[SevenNet-0+D3(BJ) (machine-learned potential)] Sn2S3Se in P3m1, Sb substituting for Sn (site 4 of 4), 1 in 12: substitution energy = 0.8 eV
[DFT (PBE)] galena (PbS) in Fm-3m, Cl-for-S substitution (Cl_S), sublattice concentration 1/16: substitution energy = -0.2 eV